DFT results

formula & case & theory & remark & result \\
\hline
hexagonal GaN & S_N–Zn_Ga complex, charge 0, Cs symmetry, local vibrational mode: the 2nd highest of 3, in a phonon gap & DFT-r2SCAN & - & fraction of the mode's kinetic energy localized on the defect's S atom 0.76; kinetic energy distribution (KED) fraction for one gallium atom 2.23 Å from the defect's sulfur 0.14; kinetic energy distribution (KED) fraction for one gallium atom 2.24 Å from the defect's sulfur 0.07; vibration angle of the defect's S atom with respect to the c-axis 44 ° \\
(101) surface of α-cristobalite SiO2 with 4.9 Q³ silanols/nm² & band of the Si-O stretch of OH bonded to Si (mixed with the motion of the slab's own bonds; bend of OH bonded to Hf and Si; 5 modes per cell) at the reacting site after the step O-H* + Hf(OMe)4 → O-Hf(OMe)3* + MeOH, simulation cell of 1.6 nm² & DFT-PBEsol & the product may have lower forms & ⟨d⟩ of the stretching bonds 1.625 Å \\
isolated Si adatom on Ir(100) & - & r²SCAN+rVV10 & - & shortest distance to an Ir atom at the transition state of the lowest-barrier hop 2.31 Å; z_TS − z_top(clean) for the lowest-barrier hop 1.90 Å; Bader charge at the saddle point for the most favorable hop 1.04 e; magnitude of the adatom's Hirshfeld spin moment at the transition state of the lowest-barrier hop 0.00 Bohr magnetons \\
amorphous Ga-Zn oxide (Ga:Zn = 1:5) & Ga atom (with a share of the trapped electrons; neighbours O at 1.87, 1.89 and 1.89 Å; nearest metal Zn at 2.41 Å; 1.49 Å from the defect) at an O vacancy with one H 2.3 Å away (charge -1; as H on metal; the missing O was bonded to 1 Ga and 3 Zn; the metals nearest to the vacant site are Zn at 1.3 Å, Ga at 1.5 Å, Zn at 2.0 Å, Zn at 2.4 Å and Zn at 3.5 Å) & DFT-r2SCAN & not checked against measurements; a learned potential made the glass; metals trap two of the electrons, and in HSE06 such forms are almost never as stable as charge +1; without the cell's charged background, about 0.2 eV higher per unit of positive charge; with the core hole its sign may differ & Ga 1s BE shift (initial state only) vs. mean Ga BE of the defect-free film -0.31 eV; initial-state Ga 1s core-level binding energy shift relative to the same atom in the defect-free structure 0.25 eV \\